Calculated properties

formula  symmetry  case  method  remark  result
adsorbed H atom on CoSi2(110) with mixed Co–Si termination  -  the most weakly bound atom of an adsorbed layer of 9.9 H atoms/nm² (8 per cell), with the others left on the surface, most stable site  rev-vdW-DF2  metastable, as a structure with another adatom moved lies lower  smallest of the three hydrogen vibration frequencies in the rigid-lattice approximation 632 cm^-1; middle of the three vibrational frequencies of H (host atoms fixed) 931 cm^-1; largest of the three hydrogen vibration frequencies in the rigid-lattice approximation 1413 cm^-1
cubic hafnium nitride  Fm-3m  unsupported nanowire of diameter 0.61 nm with its axis along [111], made, 20 atoms per repeat, as Hf10N10, 300 K, current along the wire  RPBE on rescaled r2SCAN geometries  not checked against measurements; partly reconstructed from the ideal cut; gapped, so only thermal carriers conduct and the value is very unsure; another spin state competes  G_ball 0.0255 G₀; ballistic Landauer conductance per cross-sectional area G/A 0.0066 ×10¹⁵ S/m²; conductance per unit cross section relative to bulk in the ballistic limit 0.0057; fraction of bulk conductivity at the same constant scattering time 0.0004
cubic zirconium nitride  Fm-3m  in shear on (001) along [100], other stresses relaxed  PBEsol  -  τ_true(γ = 1.4%) 1.73 GPa; τ_true(γ = 3.5%) 4.30 GPa; τ_true(γ = 7%) 8.77 GPa; τ_true(γ = 10.5%) 13.5 GPa; τ_true(γ = 14%) 18.4 GPa; τ_true(γ = 17.5%) 23.0 GPa
initially bare tetragonal SrTiO3(001), SrO-ended, after replacing 9.9 O per nm² by 2 F each  -  1.21 nm² cell  r2SCAN+rVV10  a rebuilt layer, which a real surface needn't reach  ΔE_vac vs. the unmodified surface (referenced to the potential deep in the slab) 1.62 eV